| Compound | Symmetry | Functional | Result |
|---|---|---|---|
| Y3In3HfSe8 | R-3m | r2SCAN+rVV10 | mean Bader basin volume (Y) 15.1 Å³; mean Bader basin volume (In) 28.8 Å³; mean Bader basin volume (Hf) 13.6 Å³; mean Bader basin volume (Se) 34.7 Å³ |
| LaSc2In3 | P4/mmm | r2SCAN | mean Bader basin volume (La) 25.6 Å³; mean Bader basin volume (Sc) 13.6 Å³; mean Bader basin volume (In) 32.3 Å³ |
| ScRhCuSi2 | I-4m2 | r2SCAN | mean Bader basin volume (Sc) 11.3 Å³; mean Bader basin volume (Rh) 19.4 Å³; mean Bader basin volume (Cu) 12.9 Å³; mean Bader basin volume (Si) 15.6 Å³ |
| C5H7ClN2NiO4 | Pna21 | r2SCAN+rVV10 | mean Bader basin volume (Ni) 9.0 Å³; mean Bader basin volume (C) 8.6 Å³; mean Bader basin volume (O) 17.0 Å³; mean Bader basin volume (N) 12.3 Å³; mean Bader basin volume (H) 3.6 Å³; mean Bader basin volume (Cl) 31.7 Å³ |
| TaRh5In4 | P4/mmm | r2SCAN | mean Bader basin volume (Ta) 13.4 Å³; mean Bader basin volume (Rh) 18.0 Å³; mean Bader basin volume (In) 15.1 Å³ |
| Cs2VTe2Se | C2/m | r2SCAN+rVV10 | mean Bader basin volume (Cs) 40.7 Å³; mean Bader basin volume (V) 12.3 Å³; mean Bader basin volume (Te) 57.6 Å³; mean Bader basin volume (Se) 38.9 Å³ |
| Ca2FeN2 | C2/m | r2SCAN | mean Bader basin volume (Ca) 13.3 Å³; mean Bader basin volume (Fe) 17.8 Å³; mean Bader basin volume (N) 16.8 Å³ |
| Rb6SnBr8 | R-3 | r2SCAN+rVV10 | mean Bader basin volume (Rb) 28.3 Å³; mean Bader basin volume (Sn) 23.4 Å³; mean Bader basin volume (Br) 42.9 Å³ |
| HfZr6Bi2 | P-62m | r2SCAN | mean Bader basin volume (Hf) 28.1 Å³; mean Bader basin volume (Zr) 19.8 Å³; mean Bader basin volume (Bi) 33.9 Å³ |
| La2Pd9Sb3 | Cmcm | r2SCAN | mean Bader basin volume (La) 20.7 Å³; mean Bader basin volume (Pd) 18.4 Å³; mean Bader basin volume (Sb) 19.7 Å³ |
| Ba2Pd6InB | R-3m | r2SCAN | mean Bader basin volume (Ba) 25.2 Å³; mean Bader basin volume (Pd) 21.2 Å³; mean Bader basin volume (In) 21.3 Å³; mean Bader basin volume (B) 7.1 Å³ |
| Ca2RhIrSi2 | Ibam | r2SCAN | mean Bader basin volume (Ca) 15.0 Å³; mean Bader basin volume (Rh) 19.3 Å³; mean Bader basin volume (Ir) 22.8 Å³; mean Bader basin volume (Si) 22.7 Å³ |
| RbAgHg2Br6 | C2/c | r2SCAN+rVV10 | mean Bader basin volume (Rb) 26.7 Å³; mean Bader basin volume (Ag) 24.8 Å³; mean Bader basin volume (Hg) 26.6 Å³; mean Bader basin volume (Br) 38.5 Å³ |
| RbAm(NH2)3 | C2/c | r2SCAN | mean Bader basin volume (Rb) 28.7 Å³; mean Bader basin volume (Am) 22.7 Å³; mean Bader basin volume (N) 19.2 Å³; mean Bader basin volume (H) 5.6 Å³ |
| Zn2Al7 | P-31m | r2SCAN | mean Bader basin volume (Zn) 16.8 Å³; mean Bader basin volume (Al) 15.4 Å³ |
| RbCuCoSe3 | P21/m | r2SCAN | mean Bader basin volume (Rb) 27.8 Å³; mean Bader basin volume (Cu) 12.8 Å³; mean Bader basin volume (Co) 10.5 Å³; mean Bader basin volume (Se) 28.5 Å³ |
| Ba6SbP2Cl3 | C2/m | r2SCAN+rVV10 | mean Bader basin volume (Ba) 30.3 Å³; mean Bader basin volume (Sb) 55.0 Å³; mean Bader basin volume (P) 44.3 Å³; mean Bader basin volume (Cl) 37.0 Å³ |
| YMg2Ga4 | C2/c | r2SCAN | mean Bader basin volume (Y) 17.2 Å³; mean Bader basin volume (Mg) 7.1 Å³; mean Bader basin volume (Ga) 27.1 Å³ |
| yttrium diselenide | Immm | r2SCAN+rVV10 | mean Bader basin volume (Y) 14.9 Å³; mean Bader basin volume (Se) 30.6 Å³ |
| Nb3AuC | Cmcm | r2SCAN | mean Bader basin volume (Nb) 14.4 Å³; mean Bader basin volume (Au) 23.4 Å³; mean Bader basin volume (C) 11.4 Å³ |
| Hf2MoB2 | Immm | r2SCAN | mean Bader basin volume (Hf) 13.1 Å³; mean Bader basin volume (Mo) 17.2 Å³; mean Bader basin volume (B) 11.7 Å³ |
| SrZnHf2N4 | Cmcm | r2SCAN | mean Bader basin volume (Sr) 15.9 Å³; mean Bader basin volume (Zn) 9.3 Å³; mean Bader basin volume (Hf) 10.9 Å³; mean Bader basin volume (N) 14.2 Å³ |
| K2ClF6 | C2/m | r2SCAN | mean Bader basin volume (K) 18.6 Å³; mean Bader basin volume (Cl) 10.4 Å³; mean Bader basin volume (F) 14.5 Å³ |
| Li2HgGeO4 | I-42m | r2SCAN | mean Bader basin volume (Li) 3.0 Å³; mean Bader basin volume (Hg) 20.3 Å³; mean Bader basin volume (Ge) 7.9 Å³; mean Bader basin volume (O) 14.9 Å³ |
| Sr2AuZn4Ge3 | P-4m2 | r2SCAN | mean Bader basin volume (Sr) 18.8 Å³; mean Bader basin volume (Au) 25.6 Å³; mean Bader basin volume (Zn) 16.4 Å³; mean Bader basin volume (Ge) 24.4 Å³ |
| MgNi4P2 | R-3m | r2SCAN | mean Bader basin volume (Mg) 5.9 Å³; mean Bader basin volume (Ni) 12.3 Å³; mean Bader basin volume (P) 16.3 Å³ |
| MgCd4S5 | R3m | r2SCAN+rVV10 | mean Bader basin volume (Mg) 6.5 Å³; mean Bader basin volume (Cd) 20.4 Å³; mean Bader basin volume (S) 31.4 Å³ |
| GdSb2O4I | P4/mmm | r2SCAN | mean Bader basin volume (Gd) 13.8 Å³; mean Bader basin volume (Sb) 18.5 Å³; mean Bader basin volume (O) 13.2 Å³; mean Bader basin volume (I) 37.6 Å³ |
| Ti6Ga5Al | C2/m | r2SCAN | mean Bader basin volume (Ti) 12.1 Å³; mean Bader basin volume (Ga) 19.5 Å³; mean Bader basin volume (Al) 16.1 Å³ |
| Cd2(SeO3)F2 | Pnma | r2SCAN | mean Bader basin volume (Cd) 14.7 Å³; mean Bader basin volume (Se) 16.4 Å³; mean Bader basin volume (O) 15.1 Å³; mean Bader basin volume (F) 14.6 Å³ |
| CsCaICl2 | P4/mmm | r2SCAN+rVV10 | mean Bader basin volume (Cs) 40.9 Å³; mean Bader basin volume (Ca) 13.2 Å³; mean Bader basin volume (I) 50.6 Å³; mean Bader basin volume (Cl) 37.0 Å³ |
| Ba2CrNbO6 | P63/mmc | r2SCAN+U | mean Bader basin volume (Ba) 21.4 Å³; mean Bader basin volume (Cr) 7.7 Å³; mean Bader basin volume (Nb) 8.9 Å³; mean Bader basin volume (O) 12.6 Å³ |